DFT results

CuNiSe$_{2}$ [P$\bar{1}$, #2]
functional: DFT (r2SCAN)
volume: 16.6 Å³ per atom